Computed values

With DFT (r2SCAN), we obtain for Y5Ir4Ge10 (P4/mbm) a formation energy from the elements of -0.8 eV per atom.
With DFT (r2SCAN), we obtain for the CaCu2SiTeSe3(111) surface (Cm) a surface formation energy of 0.4 J/m2.
With DFT (r2SCAN), we obtain for BaPdSi (P213) a lowest principal value of ρ_e-ph at 300 K from r2SCAN with any correction for spin-orbit interaction of 38.85 micro-ohm cm.
Calculations on Ba8In8O19 (Cm) with DFT (r2SCAN) yield an atomic volume of 17 A^3/atom.
Calculations on the ZrTi2Ni(010) surface (Cmcm) (NSP calculation) with DFT (r2SCAN) yield a surface formation energy of 2.2 J/m2.
Calculations on Sc4Ga2O (I4/mmm) with DFT (PBEsol) yield a total magnetic moment per atom of 0.0 Bohr magnetons per atom.
Calculations on CaPdIn2 (Cmcm) with DFT (r2SCAN) yield a total magnetic moment per atom of 0.0 Bohr magnetons per atom.
Calculations on the (114) surface of YPd5Al2 (I4/mmm) with DFT (r2SCAN) yield a work function Φ of 4.4 eV.
With r2SCAN, for the best-conducting or the mean polarisation, we obtain for Sc11Ni4Al9 (Cmmm) (remark: above a zero of ε1 at 1.29 eV that is too damped to count) a lowest plasmon energy (best-conducting or mean polarization) of 14.51 eV.
Calculations on Mg2ZnTe3 (Cc) with AMSET without the carriers' screening of phonons (r2SCAN's bands fitted to HSE06's, with spin-orbit coupling) yield an AMSET-calculated electron mobility μ_e at 600 K of 120 cm²/Vs, an n-type PF_max at 600 K calculated with AMSET of 4.0 μW/(cm K²), an AMSET-predicted Seebeck coefficient α at 600 K for 10¹⁹ cm⁻³ electron doping of -172 uV/K, a ZT at optimal n-type doping (T = 600 K, assumed κ_L) of 0.20, an electron drift mobility along the second-best axis at T = 600 K from AMSET of 111 cm²/Vs and a 1/τ_POP (electrons, pure crystal, 600 K) of 76.1 per ps.
With hybrid DFT (HSE06), we obtain for BiScO4 (P2/c) (temperature: 300) a phonon thermal conductivity along c at 300 K from Boltzmann transport calculations with the HSE06 hybrid functional of 12.88 W/m·K.
With r2SCAN+rVV10, we obtain for the ordered In0.75Ga0.25As(221) surface (P-43m) a surface formation energy of 0.6 J/m2.
Calculations on YIr2Si2 (I4/mmm) with DFT (r2SCAN) yield a G of 115 GPa and a modulus of elasticity of 287 GPa.
With DFT (r2SCAN), we obtain for ordered Cd0.8Zn0.2Te (I-4) a formation energy from the elements of -0.6 eV per atom.
Calculations on ilmenite-type zinc metagermanate with PBEsol, with the gap widened to HSE06's yield an optical dielectric constant ε_∞ with the gap opened to match HSE06 of 3.9 and a static relative permittivity ε_r with the bandgap opened to match HSE06 of 15.2.
With DFT (r2SCAN), we obtain for the Ba2UAs3(10-1) surface (C2/m) a surface formation energy of 0.5 J/m2.